Calculated properties

Formula, Space group, System, experiment, Theory, Remark, Result
rhodium zirconium telluride (RhZrTe4), P2/c, -, -, r2SCAN+rVV10, -, V/N 27.6 Å³ per atom
titanium niobium sulfide (TiNb3S6), Cmc21, -, -, PBEsol, -, mass per unit volume 4.94 g/cm3; E_hull (compound itself excluded from the hull) 31 meV/atom; electronic density of states at the Fermi level N(EF) 0.32 per eV per atom
YSn4Ta3O13, P1, -, -, r2SCAN, -, V/N 15.0 Å³ per atom
AgAu6Cd2In, Pmmm, no spin, -, r2SCAN+rVV10, -, V/N 18.0 Å³ per atom
1T-iron ditelluride, -, -, -, r2SCAN+rVV10, -, "maximum atomic magnetic moment μ_max 2.71 Bohr magnetons; μ0M 0.00 T; absolute spin polarisation at the Fermi level 0.00 %; lowest energy among non-FM spin configurations, referenced to FM -80 meV per magnetic atom"
monoclinic sodium manganese(III) oxide, -, -, -, r2SCAN+U, -, bulk modulus K 105 GPa
FeScGeSe5, Pmn21, -, -, r2SCAN+rVV10, -, formation enthalpy -0.79 eV atom⁻¹
gadolinium zinc oxide (GdZn3O4), P-3m1, -, -, r2SCAN, -, V/N 14.2 Å³ per atom
lithium holmium cadmium phosphide (LiHoCdP2), P2/m, -, -, r2SCAN, 4f moments left out, net magnetic moment μ 0.00 μ_B/atom
Y2FeS4, Fd-3m, -, -, r2SCAN+rVV10, -, mass per unit volume 3.67 g/cm3; E_hull (compound itself excluded from the hull) 89 meV/atom; cohesive energy Ec 5.50 eV atom⁻¹
willemite (zinc orthosilicate), -, spin polarisation off, "Zn2SiO4 (rhombohedral, R-3): density = 4.2 g/cm³", r2SCAN+U, -, mass per unit volume 4.26 g/cm3
strontium zinc oxide (SrZnO), Cmcm, -, -, r2SCAN, -, V/N 17.3 Å³ per atom
Cu2NiO3, Pmmn, -, -, r2SCAN+U, -, V/N 9.8 Å³ per atom
rock-salt CdTe, Fm-3m, (331) surface, -, r2SCAN+rVV10, -, specific surface energy 0.42 J/m²
ScSi3N5, Pnma, -, -, r2SCAN, -, formation enthalpy -1.40 eV atom⁻¹
N-phase sodium metaniobate, -, -, NaNbO3 (Pbcm): band gap = 3.4 eV (photoconductivity), HSE06, -, computed band-gap energy 4.30 eV